(101)-oriented SrCo<sub>2</sub>Sb<sub>2</sub> surface (I4/mmm, tetragonal), d<sub>slab</sub> = 12.0 Å by PBEsol+DMFT → largest lasting moment of a d shell in the paramagnet 1.170 μB, largest instantaneous moment of a d shell 1.628 μB, mass enhancement of the quasiparticles 2.829
Zr<sub>2</sub>IrCo<sub>3</sub> (R-3m, rhombohedral), Cu on the Ir site, 1 out of 4 by PBEsol+DMFT → largest lasting moment of a d shell in the paramagnet 0.385 μB, largest instantaneous moment of a d shell 1.516 μB
(010)-oriented CrCoP surface (Pnma, orthorhombic), d<sub>slab</sub> = 3.5 Å by PBEsol+DMFT → largest lasting moment of a d shell in the paramagnet 3.221 μB, largest instantaneous moment of a d shell 3.531 μB
Co<sub>5</sub>Pd<sub>3</sub> (I4/mmm, tetragonal), Ni on the Co site (next to 8 Co and 4 Pd), 20% Ni-doped by PBEsol+DMFT → largest lasting moment of a d shell in the paramagnet 1.649 μB, largest instantaneous moment of a d shell 1.893 μB
Hf<sub>2</sub>VSnS<sub>8</sub> (P2/m, monoclinic) by PBEsol+DMFT → largest lasting moment of a d shell in the paramagnet 1.068 μB, largest instantaneous moment of a d shell 1.863 μB, mass enhancement of the quasiparticles 2.482
W<sub>2</sub>V<sub>2</sub>S<sub>7</sub>Se (Cm, monoclinic) by PBEsol+DMFT → largest lasting moment of a d shell in the paramagnet 0.491 μB, largest instantaneous moment of a d shell 1.816 μB
Ba3Ru2BiO9 (P-3m1) by PBEsol+DMFT → largest lasting moment of a d shell in the paramagnet 1.681 μB, largest instantaneous moment of a d shell 2.204 μB
Ca<sub>2</sub>ScMoO<sub>6</sub> (C2/m, monoclinic) by PBEsol+DMFT → largest lasting moment of a d shell in the paramagnet 0.712 μB, largest instantaneous moment of a d shell 1.636 μB